{"compound": "C20H20AsF6O4S12", "space_group": "P-1, triclinic", "system": "at 2 GPa", "method": "r2SCAN+D3(BJ)", "density of states within about 0.4 eV of the Fermi energy [states/eV per atom]": 0.065}
{"compound": "Ag3AlS4", "space_group": "Amm2", "method": "PBEsol+D3", "density of states within about 0.4 eV of the Fermi energy [states/eV per atom]": 0.551}
{"compound": "ZrTi4Te10", "space_group": "P-3m1", "method": "rVV10", "density of states within about 0.4 eV of the Fermi energy [states/eV per atom]": 0.549, "shear modulus (VRH average) [GPa]": 20.10, "Young's modulus E in the Hill approximation [GPa]": 50.31, "elastic stiffness coefficient c11 [GPa]": 75.92, "elastic stiffness coefficient c12 [GPa]": 20.16, "elastic stiffness coefficient c13 [GPa]": 17.97}
{"compound": "V2ZrSe4Te2", "space_group": "P3m1, trigonal", "system": "spins ferromagnetic", "method": "rev-vdW-DF2", "density of states within about 0.4 eV of the Fermi energy [states/eV per atom]": 0.715, "spin polarization near the Fermi level [%]": 49.90, "maximum local spin moment [μB]": 1.269}
{"compound": "Au2Cr", "space_group": "Pnma, orthorhombic", "system": "at 6 GPa", "method": "HSE", "density of states within about 0.4 eV of the Fermi energy [states/eV per atom]": 0.341, "maximum local spin moment [μB]": 4.044}
{"compound": "La4GePTe2", "space_group": "Imma, orthorhombic", "system": "Imma order with 62% unlike pairs", "method": "r²SCAN", "density of states within about 0.4 eV of the Fermi energy [states/eV per atom]": 0.358, "relative energy vs. P2/m ordering [meV per atom]": 38.98}
{"compound": "Sr2Ge3Se8", "space_group": "C2/m, monoclinic", "method": "LDA", "density of states within about 0.4 eV of the Fermi energy [states/eV per atom]": 0.313}
{"compound": "Sc5YSiSe3S2", "space_group": "Cm, monoclinic", "method": "r2SCAN+rVV10", "density of states within about 0.4 eV of the Fermi energy [states/eV per atom]": 0.437}
{"compound": "Mo3NbSe6Te2", "space_group": "P3m1, trigonal", "system": "at 6 GPa", "method": "vdW-DF-cx", "density of states within about 0.4 eV of the Fermi energy [states/eV per atom]": 0.292}
{"compound": "V6TeSe", "space_group": "P-3, trigonal", "method": "r²SCAN", "density of states within about 0.4 eV of the Fermi energy [states/eV per atom]": 0.604, "relative energy vs. Pm-3 ordering [meV per atom]": -11.74}
{"compound": "Pb3Au2Hg2Sb4", "space_group": "P-3m1", "system": "on the lattice of Ca3Au2Hg2Sb4", "method": "MVS", "remark": "doubtful: the average over energy may be far from the value at the Fermi level itself, and can even change the other way", "density of states within about 0.4 eV of the Fermi energy [states/eV per atom]": 0.200}
{"compound": "Ni3PdZr2HfAs4", "space_group": "Pm, monoclinic", "method": "rSCAN", "density of states within about 0.4 eV of the Fermi energy [states/eV per atom]": 0.316}